compound & space group & system & theory & remark & result \\
\hline
aqueous-phase oxidation of the Si-Si bond of SiH(OSiH$_3$)$_2$-SiH$_3$ (Si native-oxide cluster model) by H$_2$O$_2$ + HCl & - & 3 extra explicit H2O, preassociated etchant at 1 mol/L, concerted oxidation & r2SCAN-D4/SMD//B3LYP-D4 & this method missed its lab check & Δ‡G at 25 °C (greatest increase from the reactants or any preceding local minimum) 78.3 kJ/mol; log10(k$_{Eyring}$/s⁻¹) per bond at 25 °C with 1 mol/L pre-associated etchant -0.9 \\
V_O + F near the SiO$_2$/GaN(1-100) interface & - & 0.7 angstroms inside the SiO$_2$ (amorphous) from interface 1 & HSE06 & one site in one model; shallow levels aren't counted & stable charge state q for E$_F$ anywhere in the GaN band gap 1 e \\
Si-terminated hexagonal MoSi$_2$(10-11) with subsurface interstitial F & - & F coverage of 1.4 atoms/nm², most favorable site 2.15 to 4.3 Å beneath the surface & BEEF-vdW on rescaled rev-vdW-DF2 geometries & the same calculation in rev-vdW-DF2 missed its lab check on pure metals; metastable, as a structure with a displaced host atom lies lower & absorption energy of fluorine with respect to gaseous HF minus half a molecule of H$_2$ (negative values are exothermic) 3.73 eV; energy difference ΔE with respect to F at the surface adsorption site 4.95 eV \\
polar orthorhombic (Pca21) ZrO2 with Ca on 6.25% of the cation sites and compensating vacancies on 3.12% of the O sites & - & (111) film at 0% biaxial strain, one quasi-random Zr30Ca2O62 cell, uniform polarization reversal through the tetragonal structure & HSE06 on r2SCAN+rVV10 geometries & not checked against measurements; the polar phase is strongly distorted; the tetragonal structure is distorted; the reversed state isn't stable & activation energy to reach the tetragonal phase 7.2 meV per formula unit \\
vacant O site near the interface of SiO$_2$ on the (110) surface of Si$_{0.75}$Ge$_{0.25}$ strained to Si & - & 5.1 Å from interface 1 on the amorphous SiO$_2$ side, site bound to 2 Si, Fermi energy at the Si$_{0.75}$Ge$_{0.25}$ valence band edge, chemical potential from molecular O$_2$ & HSE06 & one site in one model; the carrier is trapped on other atoms nearby; its rebonding leaves an atom further out short of a bond; the defect moves or rebonds away from this site; not checked against measurements & E$_{form}$(q = +1) 6.67 eV \\
a-InGaZnO (In:Ga:Zn = 1:4:1) & - & O atom (bonded to 1 In and 3 Ga; to 1 In and 2 Ga without the defect; 3.44 Å from the defect) at an O vacancy (charge 0; the missing O was bonded to 2 Ga; nearest metals Ga at 1.7 Å, Ga at 1.7 Å, Zn at 2.7 Å, Ga at 2.9 Å and Zn at 3.1 Å) & HSE06 on r2SCAN geometries & such values missed their lab check; a learned potential made the glass & ¹⁷O QCC (C_Q) 2.33 MHz \\
H-Si(111) surface with each top Si atom singly terminated & - & etch step (*Si)3Si(OCH3) + HCl(g) → (*Si)2SiCl(OCH3) + *SiH (HCl breaking the Si-Si back bond), A$_{cell}$ = 1.15 nm² & r2SCAN+rVV10 & - & Si–Cl distance of the newly created bond at the product geometry 2.10 Å; Si–H distance of the newly created bond at the product geometry 1.50 Å \\
C2H2 adsorbed on Si-terminated Mo3Si(110) precovered with 17.7 Si per nm² & - & 1.35 nm² cell & rev-vdW-DF2 & the search may have missed a lower arrangement of the layer & closest C(ads)–Si(surf) contact 1.86 Å; carbon–hydrogen bond length in the adsorbate 1.10 Å; d_C–C of the adsorbed species 1.35 Å \\
Ir(111) surface, no adsorbates or surface termination groups & - & reaction Ti(NMe2)4 → Ti(NMe2)3* + NMe2* (dissociative adsorption), in-plane supercell area 1.02 nm² & r2SCAN+rVV10 & - & zero-point vibrational contribution to ΔE$_{ads}$ in the pre-reaction state 0.03 eV; zero-point vibrational contribution to the energy of reaction, with the separated reactants as the zero of energy and the product as the final state -0.01 eV \\
pre-reactive complex for the protonolysis reaction TaF$_4$I + HI → TaF$_3$I$_2$ + HF in the gas phase & - & spin multiplicity 1 & PW6B95-D3(BJ)//ωB97X-D3(BJ) & not checked against measurements & H$_{rel}$ (298 K, separated reactants as zero) -22.0 kJ/mol \\
reaction CH$_3$C(C)O* → CH$_3$CC* + O* on Si-terminated MnP-type RhSi(011) (axes b < a < c) precovered with 15.2 Si per nm² & - & slab cell with a surface area of 1.58 nm² & harmonic transition-state theory on RPBE//rev-vdW-DF2 & the surface itself rearranges; the barrier may be too high, as the path starts above the reactants' lowest state & log10 k$_f$(200 °C) in s⁻¹ -4.2; log10 k$_f$(300 °C) in s⁻¹ -1.3; log10 k$_f$(400 °C) in s⁻¹ 0.8 \\
reaction H2O2* → 2 OH* on Mo(110) precovered with 1.7 PhEt per nm² & - & 1.75 nm² cell, PhEt: ethylbenzene & optB88-vdW//rev-vdW-DF2 & the same calculation in rev-vdW-DF2 missed its lab check on clean surfaces' barriers; the search may have missed a lower arrangement of the layer; no saddle, as the path falls straight to the products; a reactant or product has no intact minimum & proposed-path peak energy vs. separately adsorbed products 5.21 eV; E$_{max}$ of the proposed path vs. gas-phase reactant -0.78 eV \\
ZrO$_2$:Al (Pca2₁, Al on 6.25% of cation sites, 1.56% of O sites vacant for charge balance), dopants filling adjacent (010) cation planes in turn & - & σ = 0, Zr$_{30}$Al$_2$O$_{63}$ cell, uniform +P → tetragonal → −P switching & r²SCAN & the same calculation in r2SCAN+rVV10 missed its lab check; real films switch at far lower fields & ideal coercive field from the steepest point of the switching energy profile, forward 4.9 MV/cm; E$_c$ (intrinsic, max. path slope, backward) 7.5 MV/cm \\
gas-phase reaction Al(CH$_3$)$_2$I + HI → Al(CH$_3$)I$_2$ + CH$_4$ & - & - & transition-state theory with Eckart tunneling on PBE0-D3(BJ)//ωB97X-D3(BJ) & the same calculation in ωB97M-V missed its lab check on rates & common logarithm of the high-pressure limiting rate coefficient in cm³ molecule⁻¹ s⁻¹ at 100 °C -13.7; common logarithm of the high-pressure limiting rate coefficient in cm³ molecule⁻¹ s⁻¹ at 200 °C -13.6; common logarithm of the high-pressure limiting rate coefficient in cm³ molecule⁻¹ s⁻¹ at 300 °C -13.5; common logarithm of the high-pressure limiting rate coefficient in cm³ molecule⁻¹ s⁻¹ at 400 °C -13.4 \\
surface step Si$_3$H$_8$* + Br* → SiH$_3$SiH$_2$SiH$_2$* + HBr* on the Si/Ti-terminated (131) surface of C54 TiSi$_2$, indexed with a < b < c & - & - & r2SCAN+rVV10//rev-vdW-DF2 & not checked against measurements; a bond is so stretched that an adsorbate may be little more than its pieces & reaction energy at infinite separation of the adsorbed species 1.19 eV \\
a-InGaZnO (In:Ga:Zn = 2:1:2) & - & O atom (bonded to 4 In; 3.30 Å from the defect) at an O vacancy holding one H (charge -1; as H on metal; the missing O was bonded to 1 In, 1 Ga and 1 Zn; nearest metals Ga at 1.8 Å, Zn at 1.9 Å, Zn at 2.5 Å, In at 2.7 Å and Ga at 3.6 Å) & r²SCAN & not checked against measurements; a learned potential made the glass; it may ionize in a larger cell; metals trap two of the electrons, and in HSE06 such forms are almost never as stable as charge +1; without the cell's charged background, about 0.2 eV higher per unit of positive charge; with the core hole its sign may differ & O 1s XPS binding energy shift (initial-state approximation) referenced to the mean of all O sites in the defect-free film -0.16 eV; O 1s binding energy shift in the initial-state approximation, relative to the same atom without the defect -0.12 eV \\
bare p(2x2) Ge(100) slab with buckled Ge–Ge dimers & - & band of the rock of CH3 bonded to Si (mixed with the antisymmetric Si-C stretch of CH3 bonded to Si; the 2nd highest in wavenumber of 3 such; 2 modes per cell) at the reacting site after the step SiMe3(NMe2) → SiMe3* + NMe2*, 1.3 nm² per periodic cell & r2SCAN+rVV10 & the product may have lower forms & lowest harmonic normal-mode frequency within the band 744 cm-1; harmonic wavenumber of the highest mode in the band 752 cm-1 \\
hydroxylated β-Ga$_2$O$_3$(010) (5.8 nm⁻² terminal OH, 5.8 nm⁻² bridging OH) & - & etch step *Ga + *OH + HI(g) → *Ga-I + H2O(g) (HI turning OH into H2O), A$_{cell}$ = 1.37 nm² & r2SCAN+rVV10 & not checked against measurements & reactant adsorption energy (negative if bound) -0.42 eV; energy of the separated products relative to the separated reactants -0.01 eV; E(separated products) − E(separated reactants) at the best site found -0.70 eV; reaction energy before product desorption (relative to isolated reactants) -1.42 eV \\
C & Fd-3m & Be on C's site, charge +1, 3 unpaired electrons & r²SCAN & - & Be–C distance to the 3 nearest C neighbors 1.68 Å; k$_{stretch}$(Be–C) for the 3 nearest C atoms 8.9 eV/Å²; distance between Be and its 4th closest C neighbour 1.72 Å; spring constant along the line from beryllium to the 4th closest carbon atom 9.0 eV/Å² \\
a Si vacancy near the interface of Al2O3 on 4H-SiC(0001) & - & 0.8 Å into the 4H-SiC from interface 1, the Si face, (0001), of 4H-SiC against Al2O3, at a site bonded to 3 C + 1 O & r²SCAN & one site in one model; a metastable level in HSE06; the defect moves or rebonds away from this site; not converged with the cell's size; the same calculation in HSE06 missed its lab check & Fermi level above the 4H-SiC VBM at which charge states -3 and -4 have equal formation energy 1.17 eV \\
Zn$_{0.67}$Mg$_{0.33}$O:Se (wurtzite, 8.33% of anion sites substituted) & - & stress-free, one Zn$_{32}$Mg$_{16}$O$_{44}$Se$_4$ SQS, most favourable unconstrained ferroelectric reversal path identified in a cell of 48 f.u. & r2SCAN+rVV10 & - & V/N$_{cation}$ at the transition state 25.35 Å³; c/a ratio in the transition-state geometry 1.608; calculated bandgap (at the transition state) 1.8 eV \\
W substituting for Ga near the a-SiO$_2$/a-InGaZnO$_4$ interface & - & 0.3 angstroms inside the InGaZnO$_4$ (amorphous) from interface 1 & r²SCAN & one site in one model; one charge is only metastable; the glass itself may hold the carrier & thermodynamic charge-state transition energy (+2/+1) measured from the valence band top of amorphous InGaZnO$_4$ 1.79 eV \\
Ge–H bond rupture by F⁻(aq) in the Ge model cluster GeH(GeH$_3$)F–H & - & adduct-free direct alternative to the lowest reaction path identified, at 1 M etchant with 3 more explicit waters & ωB97M-V/C-PCM//B3LYP-D4 & this method missed its lab check; ωB97M-V's barriers for Ge and SiGe are far above those from measured etch rates & Δ‡G at 25 °C (greatest increase from the reactants or any preceding local minimum) 176.0 kJ/mol \\
amorphous InGaZnO4 with 6.9 OH per nm² & - & adsorbed product of the step O-TiCl3* + H2O → O-TiCl2(OH)* + HCl (earlier: TiCl4 binds at O-H and loses Cl as HCl), coverage 0.86 per nm² & r2SCAN on r2SCAN+rVV10 geometries & one small patch, and a learned potential made the glass; the surface is metastable, as it has a lower form; the product may have lower forms & adsorption-induced vacuum level shift ΔE$_{vac}$ (relative to the surface without adsorbate) 0.50 eV \\
pristine (101) facet of anatase TiO$_2$ & - & C atom (in C2H6N; bonded to 3 H and N; one of 2 alike) of the adsorbed product of the step Ta(NMe2)5 → Ta(NMe2)4* + NMe2*, coverage 0.86 × 10¹⁴ cm⁻² & HSE06 ΔSCF on r2SCAN+rVV10 geometries & not checked against measurements; the product may have lower forms & shift of the C 1s binding energy relative to C bonded to 3 H and N in gaseous Ta(NMe2)5 -0.05 eV \\
vitreous Hf$_2$Si$_2$O$_5$N$_2$ & - & reaction Hf-O + H2 → Hf-H + H-O of one molecule with one Hf-O bond, at one 2.11 Å bond picked for a low product, with the attacked Hf bonded to 4 O and 2 N, and the leaving O to 3 Hf at angles of 91° and 122° to the bond & r2SCAN+rVV10 & this method missed its lab check on reaction energies; a learned potential made the glass; other bonds change too; the search is unsure in glasses with a metal & G(products) − G(reactants) at 25 °C with each gas at 1 bar 0.26 eV; G(products) − G(reactants) at 400 °C with each gas at 1 bar 0.77 eV; G(products) − G(reactants) at 900 °C with each gas at 1 bar 1.46 eV \\
the reaction CoCp(CO)2* → Co(cyclo[CCHCHCHCH])(CO)2* + H* on Si-terminated CoSi2(111) precovered with 6.1 I per nm² & - & 1.49 nm² cell & optB88-vdW//rev-vdW-DF2 & the same calculation in rev-vdW-DF2 missed its lab check on clean surfaces' barriers; the layer rearranges into a higher form than its reference, and a lower one may exist; the search may have missed a lower arrangement of the layer; it binds differently on the clean surface & difference in gas-referenced transition-state energy between the covered and clean surfaces (covered − clean) 1.90 eV \\
OH-terminated α-cristobalite SiO$_2$(101), 4.9 single SiOH/nm² & - & reaction O-GaEt2* + O3 → O-GaEt(CH2CH2-OOOH)* (oxidant's insertion; following O-H* + GaEt3 → O-GaEt2* + C2H6; the grafted Ga is bonded to one O and one OH of the surface), in-plane supercell area 1.63 nm² & r2SCAN+rVV10 & not checked against measurements; an electron probably moves on adsorption; the surface has already gained unpaired spins & adsorption energy before reaction (negative if bound) -1.16 eV \\
sinoite (disilicon dinitride oxide) & - & substitutional chromium impurity at the silicon site (CrSi), charge +1, spin 1/2, about C1 symmetry, nucleus: Si with 1 O at 1.61 Å and 3 N at 1.70 to 1.77 Å, 3.0 Å from the atom with the most spin & HSE06 & the isotropic part lacks core polarization & ²⁹Si isotropic hyperfine coupling constant -24.7 MHz; anisotropic ²⁹Si hyperfine constant b (A∥ = a + 2b) -2.17 MHz \\
fluorite calcium fluoride & - & vacancy–hydrogen defect pair (V$_\text{F}$–H$_\text{i}$), charge 0, Td symmetry, local vibrational mode: the only one, 3-fold degenerate & HSE06 at r2SCAN's lattice & the H fills the vacancy & harmonic vibrational frequency 958 cm-1 \\
gaseous ZrF4(OH2) & - & name: aquatetrafluorozirconium & binary-encounter-Bethe (BEB) theory on G0W0 levels//ωB97X-D3(BJ) & not checked against measurements & electron collisional ionisation rate coefficient in a Maxwellian plasma with kT_e = 2 eV 3.7e-17 m³/s; electron collisional ionisation rate coefficient in a Maxwellian plasma with kT_e = 3 eV 6.1e-16 m³/s; electron collisional ionisation rate coefficient in a Maxwellian plasma with kT_e = 5 eV 6.5e-15 m³/s; electron collisional ionisation rate coefficient in a Maxwellian plasma with kT_e = 10 eV 4.9e-14 m³/s \\
reaction NiCp(NO)* → Ni(NO)* + (Cp)* on Ni/Si-terminated NiSi(010) (axes b < a < c) & - & - & r2SCAN+rVV10//rev-vdW-DF2 & this method puts whole depositions too far uphill & reaction energy at infinite separation of the adsorbed species -0.68 eV \\